Simulation summary

- Pd₂AgZn₂ in P4/mbm, No. 127: r2SCAN meta-GGA absorption of a small sphere in water (400 to 700 nm) 21 μm²/μm³, absorption of a small sphere in water (700 to 1350 nm) 5.4 μm²/μm³
- Y₆Ru₂Bi in Immm, No. 71: r2SCAN meta-GGA magnetisation 0.020 T, spin polarisation at Fermi level -8 %
- Mg₃Sb in I4/mmm, No. 139: r2SCAN meta-GGA formation energy -0.18 eV/atom
- La₃ZrAl₈ in R3m, No. 160: r2SCAN meta-GGA interband ε2 (3 eV) 18, interband ε2 (5 eV) 9.0
- NaTl₃VCl₆ in R-3m, No. 166: HSE06 hybrid DFT theoretical least direct gap 2.70 eV, theoretical band gap with spin-orbit coupling 2.42 eV
- CaAg₂P₄O₁₂ in P4/nbm, No. 125: r2SCAN meta-GGA mean electron effective mass 0.50 m_e
- La₈Si₅ON₁₄ in P-1, No. 2: r2SCAN meta-GGA volume 14.6 Å³/atom
- Sc2Pt4ZnSi3 in P-4m2: r2SCAN meta-GGA unscreened plasma energy of free electrons 4.01 eV, least unscreened plasma energy over polarisations 3.41 eV, lowest plasmon 18.81 eV, plasmonic quality −ε1/ε2 at 633 nm 0.14, sunlight absorbed by an opaque piece 44 %, daylight through a 10 nm film 33 %
- Sr₂Pt₄In₃Sb in P-4m2, No. 115: r2SCAN meta-GGA permittivity at 633 nm (ε1) -12, permittivity at 633 nm (ε2) 13
- Y₄Ru₃Au in P4/mmm, No. 123: r2SCAN meta-GGA interband ε2 (3 eV) 11, interband ε2 (5 eV) 8.2
- K₃In₂As₃ in Cmce, No. 64: r²SCAN+rVV10 mean electron effective mass 0.17 m_e
- YSc₂Au₄In in R-3m, No. 166: r2SCAN meta-GGA mean Bader basin volume (Y) 14.8 Å³, mean Bader basin volume (Sc) 11.4 Å³, mean Bader basin volume (Au) 26.9 Å³, mean Bader basin volume (In) 18.7 Å³